Relaxed structures from a DFT study of an adlayer of CH on Ir(100)

They can include metastable forms and reference structures, such as a clean host or a free molecule. Learned potentials proposed many of the starting structures, and made any amorphous part.

A slab (C12H12Ir80), relaxed in rev-vdW-DF2 with the first 48 atoms held:
104
Lattice="10.9144 0 0 0 10.9144 0 0 0 25" pbc="T T F"
Ir 0 0 6
Ir 2.729 0 6
Ir 5.457 0 6
Ir 8.186 0 6
Ir 0 2.729 6
Ir 2.729 2.729 6
Ir 5.457 2.729 6
Ir 8.186 2.729 6
Ir 0 5.457 6
Ir 2.729 5.457 6
Ir 5.457 5.457 6
Ir 8.186 5.457 6
Ir 0 8.186 6
Ir 2.729 8.186 6
Ir 5.457 8.186 6
Ir 8.186 8.186 6
Ir 1.364 1.364 7.929
Ir 4.093 1.364 7.929
Ir 6.822 1.364 7.929
Ir 9.55 1.364 7.929
Ir 1.364 4.093 7.929
Ir 4.093 4.093 7.929
Ir 6.822 4.093 7.929
Ir 9.55 4.093 7.929
Ir 1.364 6.822 7.929
Ir 4.093 6.822 7.929
Ir 6.822 6.822 7.929
Ir 9.55 6.822 7.929
Ir 1.364 9.55 7.929
Ir 4.093 9.55 7.929
Ir 6.822 9.55 7.929
Ir 9.55 9.55 7.929
Ir 0 0 9.859
Ir 2.729 0 9.859
Ir 5.457 0 9.859
Ir 8.186 0 9.859
Ir 0 2.729 9.859
Ir 2.729 2.729 9.859
Ir 5.457 2.729 9.859
Ir 8.186 2.729 9.859
Ir 0 5.457 9.859
Ir 2.729 5.457 9.859
Ir 5.457 5.457 9.859
Ir 8.186 5.457 9.859
Ir 0 8.186 9.859
Ir 2.729 8.186 9.859
Ir 5.457 8.186 9.859
Ir 8.186 8.186 9.859
Ir 1.364 1.364 11.763
Ir 4.091 1.366 11.758
Ir 6.822 1.364 11.793
Ir 9.552 1.362 11.759
Ir 1.366 4.091 11.758
Ir 4.093 4.093 11.763
Ir 6.819 4.095 11.758
Ir 9.55 4.093 11.793
Ir 1.364 6.822 11.793
Ir 4.095 6.819 11.759
Ir 6.822 6.822 11.763
Ir 9.548 6.824 11.758
Ir 6.823 9.548 11.759
Ir 1.362 9.552 11.758
Ir 4.093 9.55 11.793
Ir 9.55 9.55 11.763
Ir 5.457 0 13.719
Ir 8.186 2.729 13.719
Ir 0 5.457 13.719
Ir 2.729 8.186 13.719
Ir 2.695 0.033 13.811
Ir 0.034 2.696 13.811
Ir 5.425 2.763 13.811
Ir 2.761 5.424 13.811
Ir 8.152 5.49 13.811
Ir 5.491 8.154 13.811
Ir 10.882 8.219 13.811
Ir 8.219 10.881 13.811
Ir 0 0.001 13.882
Ir 2.73 2.728 13.882
Ir 5.456 5.458 13.882
Ir 8.186 8.186 13.882
C 4.213 1.245 14.806
C 1.364 1.364 14.825
C 9.431 1.484 14.806
C 6.941 3.973 14.805
C 4.093 4.093 14.825
C 1.245 4.213 14.806
C 9.67 6.702 14.806
C 6.822 6.822 14.825
C 3.973 6.941 14.806
C 1.484 9.431 14.806
C 9.55 9.55 14.825
C 6.702 9.67 14.806
H 4.155 1.303 15.903
H 1.365 1.364 15.925
H 9.488 1.426 15.903
H 6.882 4.032 15.903
H 4.093 4.093 15.925
H 1.303 4.154 15.903
H 6.821 6.822 15.925
H 9.612 6.76 15.903
H 4.031 6.883 15.904
H 1.425 9.489 15.903
H 6.761 9.611 15.903
H 9.55 9.55 15.925

A slab (C12H12Ir80), relaxed in rev-vdW-DF2 with the first 48 atoms held:
104
Lattice="10.9144 0 0 0 10.9144 0 0 0 25" pbc="T T F"
Ir 0 0 6
Ir 2.729 0 6
Ir 5.457 0 6
Ir 8.186 0 6
Ir 0 2.729 6
Ir 2.729 2.729 6
Ir 5.457 2.729 6
Ir 8.186 2.729 6
Ir 0 5.457 6
Ir 2.729 5.457 6
Ir 5.457 5.457 6
Ir 8.186 5.457 6
Ir 0 8.186 6
Ir 2.729 8.186 6
Ir 5.457 8.186 6
Ir 8.186 8.186 6
Ir 1.364 1.364 7.929
Ir 4.093 1.364 7.929
Ir 6.822 1.364 7.929
Ir 9.55 1.364 7.929
Ir 1.364 4.093 7.929
Ir 4.093 4.093 7.929
Ir 6.822 4.093 7.929
Ir 9.55 4.093 7.929
Ir 1.364 6.822 7.929
Ir 4.093 6.822 7.929
Ir 6.822 6.822 7.929
Ir 9.55 6.822 7.929
Ir 1.364 9.55 7.929
Ir 4.093 9.55 7.929
Ir 6.822 9.55 7.929
Ir 9.55 9.55 7.929
Ir 0 0 9.859
Ir 2.729 0 9.859
Ir 5.457 0 9.859
Ir 8.186 0 9.859
Ir 0 2.729 9.859
Ir 2.729 2.729 9.859
Ir 5.457 2.729 9.859
Ir 8.186 2.729 9.859
Ir 0 5.457 9.859
Ir 2.729 5.457 9.859
Ir 5.457 5.457 9.859
Ir 8.186 5.457 9.859
Ir 0 8.186 9.859
Ir 2.729 8.186 9.859
Ir 5.457 8.186 9.859
Ir 8.186 8.186 9.859
Ir 1.367 1.36 11.767
Ir 4.076 1.367 11.764
Ir 6.816 1.362 11.783
Ir 9.546 1.366 11.76
Ir 1.361 4.095 11.797
Ir 4.087 4.097 11.767
Ir 6.817 4.09 11.76
Ir 9.544 4.091 11.754
Ir 1.38 6.827 11.76
Ir 4.084 6.83 11.766
Ir 6.822 6.816 11.759
Ir 9.554 6.819 11.785
Ir 1.36 9.549 11.8
Ir 6.823 9.542 11.757
Ir 4.091 9.554 11.793
Ir 9.544 9.555 11.757
Ir 5.471 0.004 13.703
Ir 0.012 5.46 13.719
Ir 10.887 8.173 13.711
Ir 10.854 0.033 13.801
Ir 2.734 2.716 13.795
Ir 10.883 2.709 13.802
Ir 5.414 2.759 13.798
Ir 8.203 2.753 13.79
Ir 8.156 5.42 13.803
Ir 2.76 5.49 13.804
Ir 5.502 8.141 13.787
Ir 8.161 8.217 13.806
Ir 8.19 10.883 13.799
Ir 2.716 0.062 13.892
Ir 5.461 5.449 13.873
Ir 2.698 8.145 13.892
C 4.252 1.264 14.811
C 1.328 1.426 14.812
C 9.431 1.359 14.792
C 6.823 3.975 14.808
C 3.965 4.085 14.812
C 9.669 4.208 14.787
C 1.213 6.793 14.802
C 6.947 6.825 14.804
C 4.123 6.902 14.819
C 9.637 9.438 14.789
C 6.723 9.659 14.792
C 2.391 9.561 15.148
H 4.201 1.347 15.906
H 1.289 1.416 15.912
H 9.505 1.366 15.89
H 6.83 4.047 15.906
H 4.054 4.077 15.909
H 9.591 4.136 15.882
H 1.23 6.795 15.903
H 4.141 6.827 15.916
H 6.864 6.832 15.901
H 9.572 9.505 15.886
H 6.782 9.591 15.888
H 1.98 9.558 16.171

A slab (C12H12Ir80), relaxed in rev-vdW-DF2 with the first 48 atoms held:
104
Lattice="10.9144 0 0 0 10.9144 0 0 0 25" pbc="T T F"
Ir 0 0 6
Ir 2.729 0 6
Ir 5.457 0 6
Ir 8.186 0 6
Ir 0 2.729 6
Ir 2.729 2.729 6
Ir 5.457 2.729 6
Ir 8.186 2.729 6
Ir 0 5.457 6
Ir 2.729 5.457 6
Ir 5.457 5.457 6
Ir 8.186 5.457 6
Ir 0 8.186 6
Ir 2.729 8.186 6
Ir 5.457 8.186 6
Ir 8.186 8.186 6
Ir 1.364 1.364 7.929
Ir 4.093 1.364 7.929
Ir 6.822 1.364 7.929
Ir 9.55 1.364 7.929
Ir 1.364 4.093 7.929
Ir 4.093 4.093 7.929
Ir 6.822 4.093 7.929
Ir 9.55 4.093 7.929
Ir 1.364 6.822 7.929
Ir 4.093 6.822 7.929
Ir 6.822 6.822 7.929
Ir 9.55 6.822 7.929
Ir 1.364 9.55 7.929
Ir 4.093 9.55 7.929
Ir 6.822 9.55 7.929
Ir 9.55 9.55 7.929
Ir 0 0 9.859
Ir 2.729 0 9.859
Ir 5.457 0 9.859
Ir 8.186 0 9.859
Ir 0 2.729 9.859
Ir 2.729 2.729 9.859
Ir 5.457 2.729 9.859
Ir 8.186 2.729 9.859
Ir 0 5.457 9.859
Ir 2.729 5.457 9.859
Ir 5.457 5.457 9.859
Ir 8.186 5.457 9.859
Ir 0 8.186 9.859
Ir 2.729 8.186 9.859
Ir 5.457 8.186 9.859
Ir 8.186 8.186 9.859
Ir 4.093 4.109 11.748
Ir 9.55 4.077 11.748
Ir 1.363 1.363 11.759
Ir 4.093 1.379 11.796
Ir 6.823 1.363 11.758
Ir 9.55 1.358 11.768
Ir 1.364 4.093 11.795
Ir 6.821 4.093 11.795
Ir 1.366 6.822 11.758
Ir 4.093 6.828 11.768
Ir 6.82 6.822 11.758
Ir 9.55 6.807 11.796
Ir 9.55 9.541 11.761
Ir 1.364 9.55 11.761
Ir 4.093 9.559 11.761
Ir 6.821 9.55 11.761
Ir 2.733 2.758 13.723
Ir 5.452 2.756 13.723
Ir 8.19 5.429 13.724
Ir 10.91 5.428 13.723
Ir 8.208 2.687 13.816
Ir 10.892 2.686 13.815
Ir 2.751 5.5 13.815
Ir 5.434 5.499 13.816
Ir 0.046 8.192 13.809
Ir 8.142 8.194 13.81
Ir 2.683 10.908 13.81
Ir 5.501 10.907 13.809
Ir 2.744 8.205 13.866
Ir 5.445 8.204 13.867
Ir 8.198 10.897 13.866
Ir 10.899 10.895 13.867
C 9.55 1.367 14.82
C 1.499 1.523 14.81
C 6.688 1.521 14.809
C 4.094 3.997 14.78
C 9.549 4.189 14.78
C 1.229 6.662 14.81
C 6.955 6.665 14.809
C 4.093 6.819 14.819
C 9.552 9.4 14.818
C 1.364 9.55 14.817
C 6.821 9.551 14.818
C 4.092 9.699 14.819
H 1.428 1.436 15.905
H 6.758 1.433 15.904
H 9.549 1.367 15.92
H 4.092 4.045 15.879
H 9.55 4.14 15.879
H 1.3 6.749 15.905
H 4.092 6.819 15.92
H 6.884 6.752 15.904
H 1.364 9.55 15.917
H 9.551 9.477 15.915
H 4.092 9.621 15.916
H 6.821 9.553 15.917

A slab (C12H12Ir80), relaxed in rev-vdW-DF2 with the first 48 atoms held:
104
Lattice="10.9144 0 0 0 10.9144 0 0 0 25" pbc="T T F"
Ir 0 0 6
Ir 2.729 0 6
Ir 5.457 0 6
Ir 8.186 0 6
Ir 0 2.729 6
Ir 2.729 2.729 6
Ir 5.457 2.729 6
Ir 8.186 2.729 6
Ir 0 5.457 6
Ir 2.729 5.457 6
Ir 5.457 5.457 6
Ir 8.186 5.457 6
Ir 0 8.186 6
Ir 2.729 8.186 6
Ir 5.457 8.186 6
Ir 8.186 8.186 6
Ir 1.364 1.364 7.929
Ir 4.093 1.364 7.929
Ir 6.822 1.364 7.929
Ir 9.55 1.364 7.929
Ir 1.364 4.093 7.929
Ir 4.093 4.093 7.929
Ir 6.822 4.093 7.929
Ir 9.55 4.093 7.929
Ir 1.364 6.822 7.929
Ir 4.093 6.822 7.929
Ir 6.822 6.822 7.929
Ir 9.55 6.822 7.929
Ir 1.364 9.55 7.929
Ir 4.093 9.55 7.929
Ir 6.822 9.55 7.929
Ir 9.55 9.55 7.929
Ir 0 0 9.859
Ir 2.729 0 9.859
Ir 5.457 0 9.859
Ir 8.186 0 9.859
Ir 0 2.729 9.859
Ir 2.729 2.729 9.859
Ir 5.457 2.729 9.859
Ir 8.186 2.729 9.859
Ir 0 5.457 9.859
Ir 2.729 5.457 9.859
Ir 5.457 5.457 9.859
Ir 8.186 5.457 9.859
Ir 0 8.186 9.859
Ir 2.729 8.186 9.859
Ir 5.457 8.186 9.859
Ir 8.186 8.186 9.859
Ir 1.366 1.346 11.747
Ir 6.826 1.383 11.741
Ir 4.093 1.363 11.787
Ir 9.555 1.363 11.788
Ir 1.363 4.074 11.79
Ir 4.09 4.092 11.755
Ir 6.819 4.097 11.767
Ir 9.55 4.094 11.754
Ir 1.359 6.811 11.765
Ir 4.095 6.834 11.775
Ir 6.816 6.828 11.795
Ir 9.54 6.832 11.77
Ir 1.365 9.541 11.773
Ir 4.094 9.542 11.761
Ir 9.549 9.541 11.76
Ir 6.822 9.56 11.803
Ir 8.202 0.036 13.706
Ir 5.472 0.055 13.704
Ir 0.005 2.705 13.722
Ir 2.723 2.683 13.723
Ir 8.158 2.74 13.811
Ir 5.484 2.754 13.809
Ir 2.751 5.444 13.8
Ir 5.417 5.419 13.789
Ir 8.214 5.404 13.783
Ir 10.877 5.481 13.795
Ir 2.658 8.115 13.839
Ir 2.729 10.842 13.817
Ir 0.047 10.883 13.807
Ir 5.348 8.226 13.911
Ir 8.219 8.203 13.886
Ir 10.892 8.179 13.883
C 6.835 1.285 14.778
C 1.36 1.464 14.78
C 3.974 3.946 14.788
C 9.659 3.952 14.784
C 6.817 4.166 14.792
C 1.359 6.671 14.822
C 4.132 6.778 14.823
C 9.474 6.779 14.821
C 1.375 9.54 14.818
C 9.451 9.732 14.821
C 4.274 9.834 14.868
C 6.795 7.937 15.143
H 6.829 1.326 15.878
H 1.365 1.412 15.879
H 4.043 4.03 15.883
H 9.595 4.035 15.879
H 6.819 4.106 15.891
H 1.356 6.732 15.921
H 4.056 6.728 15.92
H 9.528 6.738 15.92
H 1.368 9.543 15.918
H 9.506 9.689 15.918
H 4.182 9.761 15.962
H 6.806 7.555 16.179

A slab (C14H14Ir80), relaxed in rev-vdW-DF2 with the first 48 atoms held:
108
Lattice="10.9144 0 0 0 10.9144 0 0 0 25" pbc="T T F"
Ir 0 0 6
Ir 2.729 0 6
Ir 5.457 0 6
Ir 8.186 0 6
Ir 0 2.729 6
Ir 2.729 2.729 6
Ir 5.457 2.729 6
Ir 8.186 2.729 6
Ir 0 5.457 6
Ir 2.729 5.457 6
Ir 5.457 5.457 6
Ir 8.186 5.457 6
Ir 0 8.186 6
Ir 2.729 8.186 6
Ir 5.457 8.186 6
Ir 8.186 8.186 6
Ir 1.364 1.364 7.929
Ir 4.093 1.364 7.929
Ir 6.822 1.364 7.929
Ir 9.55 1.364 7.929
Ir 1.364 4.093 7.929
Ir 4.093 4.093 7.929
Ir 6.822 4.093 7.929
Ir 9.55 4.093 7.929
Ir 1.364 6.822 7.929
Ir 4.093 6.822 7.929
Ir 6.822 6.822 7.929
Ir 9.55 6.822 7.929
Ir 1.364 9.55 7.929
Ir 4.093 9.55 7.929
Ir 6.822 9.55 7.929
Ir 9.55 9.55 7.929
Ir 0 0 9.859
Ir 2.729 0 9.859
Ir 5.457 0 9.859
Ir 8.186 0 9.859
Ir 0 2.729 9.859
Ir 2.729 2.729 9.859
Ir 5.457 2.729 9.859
Ir 8.186 2.729 9.859
Ir 0 5.457 9.859
Ir 2.729 5.457 9.859
Ir 5.457 5.457 9.859
Ir 8.186 5.457 9.859
Ir 0 8.186 9.859
Ir 2.729 8.186 9.859
Ir 5.457 8.186 9.859
Ir 8.186 8.186 9.859
Ir 6.824 9.53 11.741
Ir 1.366 1.362 11.768
Ir 4.077 1.368 11.767
Ir 6.822 1.357 11.78
Ir 9.567 1.369 11.766
Ir 1.361 4.101 11.769
Ir 4.092 4.097 11.758
Ir 6.818 4.087 11.754
Ir 9.547 4.098 11.757
Ir 1.364 6.834 11.758
Ir 4.08 6.829 11.761
Ir 6.821 6.811 11.755
Ir 9.562 6.83 11.761
Ir 1.365 9.557 11.785
Ir 4.093 9.555 11.796
Ir 9.553 9.556 11.795
Ir 5.499 10.897 13.708
Ir 8.156 10.906 13.708
Ir 5.399 2.739 13.822
Ir 8.221 2.748 13.812
Ir 2.69 2.793 13.839
Ir 5.506 8.147 13.797
Ir 8.135 8.154 13.799
Ir 2.777 0.12 13.902
Ir 10.882 0.11 13.895
Ir 0.005 2.778 13.857
Ir 5.454 5.436 13.868
Ir 8.181 5.445 13.865
Ir 2.727 5.478 13.872
Ir 10.908 5.47 13.872
Ir 2.753 8.155 13.87
Ir 10.89 8.15 13.87
C 9.308 1.24 14.849
C 6.812 3.925 14.832
C 1.356 4.118 14.848
C 4.089 4.072 14.835
C 9.537 4.081 14.835
C 6.82 6.822 14.817
C 1.365 6.899 14.848
C 4.141 6.901 14.834
C 9.497 6.903 14.834
C 6.829 9.656 14.794
C 4.378 1.205 14.87
C 1.369 1.355 14.862
C 2.975 9.582 15.14
C 10.668 9.579 15.138
H 9.372 1.315 15.945
H 6.818 4.03 15.928
H 1.36 4.116 15.949
H 4.082 4.083 15.935
H 9.534 4.089 15.935
H 1.363 6.833 15.945
H 4.155 6.843 15.933
H 6.82 6.832 15.917
H 9.483 6.843 15.932
H 6.826 9.605 15.894
H 4.3 1.287 15.965
H 1.364 1.454 15.956
H 3.317 9.564 16.19
H 10.325 9.566 16.187

A slab (C14H14Ir80), relaxed in rev-vdW-DF2 with the first 48 atoms held:
108
Lattice="10.9144 0 0 0 10.9144 0 0 0 25" pbc="T T F"
Ir 0 0 6
Ir 2.729 0 6
Ir 5.457 0 6
Ir 8.186 0 6
Ir 0 2.729 6
Ir 2.729 2.729 6
Ir 5.457 2.729 6
Ir 8.186 2.729 6
Ir 0 5.457 6
Ir 2.729 5.457 6
Ir 5.457 5.457 6
Ir 8.186 5.457 6
Ir 0 8.186 6
Ir 2.729 8.186 6
Ir 5.457 8.186 6
Ir 8.186 8.186 6
Ir 1.364 1.364 7.929
Ir 4.093 1.364 7.929
Ir 6.822 1.364 7.929
Ir 9.55 1.364 7.929
Ir 1.364 4.093 7.929
Ir 4.093 4.093 7.929
Ir 6.822 4.093 7.929
Ir 9.55 4.093 7.929
Ir 1.364 6.822 7.929
Ir 4.093 6.822 7.929
Ir 6.822 6.822 7.929
Ir 9.55 6.822 7.929
Ir 1.364 9.55 7.929
Ir 4.093 9.55 7.929
Ir 6.822 9.55 7.929
Ir 9.55 9.55 7.929
Ir 0 0 9.859
Ir 2.729 0 9.859
Ir 5.457 0 9.859
Ir 8.186 0 9.859
Ir 0 2.729 9.859
Ir 2.729 2.729 9.859
Ir 5.457 2.729 9.859
Ir 8.186 2.729 9.859
Ir 0 5.457 9.859
Ir 2.729 5.457 9.859
Ir 5.457 5.457 9.859
Ir 8.186 5.457 9.859
Ir 0 8.186 9.859
Ir 2.729 8.186 9.859
Ir 5.457 8.186 9.859
Ir 8.186 8.186 9.859
Ir 9.547 6.825 11.743
Ir 6.839 9.532 11.745
Ir 1.38 1.369 11.776
Ir 4.085 1.373 11.763
Ir 6.819 1.359 11.785
Ir 9.541 1.38 11.756
Ir 1.35 4.107 11.763
Ir 4.088 4.077 11.776
Ir 6.808 4.085 11.791
Ir 9.534 4.087 11.76
Ir 1.37 6.838 11.76
Ir 4.078 6.83 11.756
Ir 6.814 6.811 11.756
Ir 1.372 9.564 11.791
Ir 4.099 9.553 11.785
Ir 9.56 9.557 11.756
Ir 5.498 10.873 13.673
Ir 10.883 0.075 13.796
Ir 2.623 2.834 13.819
Ir 5.382 5.489 13.796
Ir 8.206 5.52 13.787
Ir 5.516 8.152 13.79
Ir 10.851 8.166 13.787
Ir 8.22 10.855 13.791
Ir 2.774 0.138 13.934
Ir 5.319 2.683 13.934
Ir 8.186 2.732 13.883
Ir 10.871 2.761 13.88
Ir 2.696 5.501 13.88
Ir 10.905 5.466 13.859
Ir 2.725 8.185 13.883
Ir 8.169 8.203 13.897
C 1.337 1.343 14.847
C 9.44 1.326 14.826
C 4.115 4.12 14.847
C 9.444 4.132 14.831
C 6.803 6.727 14.81
C 9.53 6.841 14.818
C 1.325 6.928 14.831
C 4.131 6.932 14.826
C 6.73 9.642 14.819
C 9.645 9.569 14.81
C 4.405 1.052 14.941
C 1.329 4.128 14.857
C 6.772 3.006 15.149
C 2.451 9.6 15.149
H 9.516 1.305 15.923
H 1.285 1.421 15.944
H 4.037 4.172 15.944
H 9.501 4.168 15.929
H 6.789 6.791 15.909
H 9.549 6.822 15.918
H 1.29 6.871 15.929
H 4.152 6.856 15.923
H 6.765 9.608 15.919
H 9.581 9.583 15.909
H 4.369 1.088 16.04
H 1.326 4.132 15.958
H 6.791 3.414 16.175
H 2.046 9.58 16.176

A slab (C14H14Ir80), relaxed in rev-vdW-DF2 with the first 48 atoms held:
108
Lattice="10.9144 0 0 0 10.9144 0 0 0 25" pbc="T T F"
Ir 0 0 6
Ir 2.729 0 6
Ir 5.457 0 6
Ir 8.186 0 6
Ir 0 2.729 6
Ir 2.729 2.729 6
Ir 5.457 2.729 6
Ir 8.186 2.729 6
Ir 0 5.457 6
Ir 2.729 5.457 6
Ir 5.457 5.457 6
Ir 8.186 5.457 6
Ir 0 8.186 6
Ir 2.729 8.186 6
Ir 5.457 8.186 6
Ir 8.186 8.186 6
Ir 1.364 1.364 7.929
Ir 4.093 1.364 7.929
Ir 6.822 1.364 7.929
Ir 9.55 1.364 7.929
Ir 1.364 4.093 7.929
Ir 4.093 4.093 7.929
Ir 6.822 4.093 7.929
Ir 9.55 4.093 7.929
Ir 1.364 6.822 7.929
Ir 4.093 6.822 7.929
Ir 6.822 6.822 7.929
Ir 9.55 6.822 7.929
Ir 1.364 9.55 7.929
Ir 4.093 9.55 7.929
Ir 6.822 9.55 7.929
Ir 9.55 9.55 7.929
Ir 0 0 9.859
Ir 2.729 0 9.859
Ir 5.457 0 9.859
Ir 8.186 0 9.859
Ir 0 2.729 9.859
Ir 2.729 2.729 9.859
Ir 5.457 2.729 9.859
Ir 8.186 2.729 9.859
Ir 0 5.457 9.859
Ir 2.729 5.457 9.859
Ir 5.457 5.457 9.859
Ir 8.186 5.457 9.859
Ir 0 8.186 9.859
Ir 2.729 8.186 9.859
Ir 5.457 8.186 9.859
Ir 8.186 8.186 9.859
Ir 4.093 9.55 11.742
Ir 9.55 9.55 11.742
Ir 1.364 1.365 11.767
Ir 4.1 1.372 11.757
Ir 6.822 1.368 11.784
Ir 9.543 1.372 11.757
Ir 1.364 4.089 11.794
Ir 4.093 4.093 11.771
Ir 6.822 4.097 11.794
Ir 9.55 4.093 11.771
Ir 1.364 6.818 11.784
Ir 4.086 6.814 11.757
Ir 6.822 6.821 11.767
Ir 9.557 6.814 11.757
Ir 1.364 9.549 11.757
Ir 6.822 9.552 11.757
Ir 2.757 2.66 13.801
Ir 10.886 2.66 13.801
Ir 5.428 5.525 13.801
Ir 8.215 5.525 13.8
Ir 2.767 8.23 13.784
Ir 10.876 8.23 13.784
Ir 5.419 10.87 13.784
Ir 8.224 10.87 13.784
Ir 5.42 2.75 13.878
Ir 8.223 2.75 13.878
Ir 2.766 5.435 13.878
Ir 10.877 5.435 13.878
Ir 5.48 8.192 13.877
Ir 8.163 8.192 13.877
Ir 0.023 10.908 13.877
Ir 2.706 10.908 13.877
C 4.177 1.33 14.819
C 9.466 1.331 14.819
C 1.364 1.47 14.847
C 4.093 4.093 14.834
C 9.55 4.093 14.834
C 6.822 6.715 14.847
C 4.009 6.855 14.819
C 9.634 6.855 14.819
C 1.364 9.424 14.831
C 4.093 9.55 14.808
C 9.55 9.55 14.808
C 6.822 9.675 14.831
C 6.822 3.01 15.16
C 1.364 5.173 15.16
H 4.106 1.319 15.915
H 9.537 1.319 15.915
H 1.364 1.387 15.945
H 4.093 4.093 15.934
H 9.55 4.093 15.934
H 6.822 6.798 15.945
H 4.079 6.866 15.915
H 9.564 6.866 15.915
H 1.364 9.492 15.93
H 4.093 9.55 15.907
H 6.822 9.608 15.93
H 9.55 9.55 15.907
H 6.822 3.378 16.2
H 1.364 4.803 16.199

A slab (C14H14Ir80), relaxed in rev-vdW-DF2 with the first 48 atoms held:
108
Lattice="10.9144 0 0 0 10.9144 0 0 0 25" pbc="T T F"
Ir 0 0 6
Ir 2.729 0 6
Ir 5.457 0 6
Ir 8.186 0 6
Ir 0 2.729 6
Ir 2.729 2.729 6
Ir 5.457 2.729 6
Ir 8.186 2.729 6
Ir 0 5.457 6
Ir 2.729 5.457 6
Ir 5.457 5.457 6
Ir 8.186 5.457 6
Ir 0 8.186 6
Ir 2.729 8.186 6
Ir 5.457 8.186 6
Ir 8.186 8.186 6
Ir 1.364 1.364 7.929
Ir 4.093 1.364 7.929
Ir 6.822 1.364 7.929
Ir 9.55 1.364 7.929
Ir 1.364 4.093 7.929
Ir 4.093 4.093 7.929
Ir 6.822 4.093 7.929
Ir 9.55 4.093 7.929
Ir 1.364 6.822 7.929
Ir 4.093 6.822 7.929
Ir 6.822 6.822 7.929
Ir 9.55 6.822 7.929
Ir 1.364 9.55 7.929
Ir 4.093 9.55 7.929
Ir 6.822 9.55 7.929
Ir 9.55 9.55 7.929
Ir 0 0 9.859
Ir 2.729 0 9.859
Ir 5.457 0 9.859
Ir 8.186 0 9.859
Ir 0 2.729 9.859
Ir 2.729 2.729 9.859
Ir 5.457 2.729 9.859
Ir 8.186 2.729 9.859
Ir 0 5.457 9.859
Ir 2.729 5.457 9.859
Ir 5.457 5.457 9.859
Ir 8.186 5.457 9.859
Ir 0 8.186 9.859
Ir 2.729 8.186 9.859
Ir 5.457 8.186 9.859
Ir 8.186 8.186 9.859
Ir 1.363 6.821 11.746
Ir 6.823 6.821 11.746
Ir 1.371 1.354 11.759
Ir 4.093 1.366 11.791
Ir 6.815 1.354 11.759
Ir 9.55 1.36 11.766
Ir 1.359 4.093 11.757
Ir 4.093 4.095 11.761
Ir 6.826 4.093 11.757
Ir 9.55 4.091 11.78
Ir 4.093 6.822 11.762
Ir 9.55 6.819 11.758
Ir 1.368 9.56 11.765
Ir 4.093 9.552 11.79
Ir 6.818 9.56 11.765
Ir 9.55 9.55 11.768
Ir 0.021 2.681 13.796
Ir 8.165 2.681 13.796
Ir 2.694 2.792 13.787
Ir 5.492 2.792 13.787
Ir 0.032 5.486 13.802
Ir 8.154 5.486 13.802
Ir 2.687 8.125 13.792
Ir 5.499 8.125 13.792
Ir 2.673 0 13.886
Ir 5.513 0 13.886
Ir 2.749 5.449 13.89
Ir 5.437 5.449 13.89
Ir 8.203 8.194 13.871
Ir 10.898 8.194 13.871
Ir 8.206 10.903 13.89
Ir 10.894 10.903 13.89
C 1.451 1.418 14.827
C 6.735 1.418 14.827
C 9.55 1.496 14.845
C 4.093 3.966 14.848
C 1.239 4.086 14.811
C 6.947 4.086 14.811
C 9.55 6.673 14.831
C 1.363 6.807 14.815
C 6.823 6.807 14.816
C 4.093 6.922 14.835
C 1.438 9.509 14.838
C 6.748 9.509 14.838
C 9.55 9.55 14.869
C 4.093 10.732 15.161
H 1.374 1.445 15.924
H 6.812 1.445 15.924
H 9.55 1.426 15.943
H 4.093 4.035 15.947
H 1.321 4.072 15.907
H 6.865 4.072 15.907
H 1.357 6.822 15.915
H 6.829 6.822 15.915
H 9.55 6.767 15.928
H 4.093 6.868 15.935
H 1.383 9.479 15.936
H 6.802 9.479 15.936
H 9.55 9.53 15.97
H 4.093 10.458 16.231
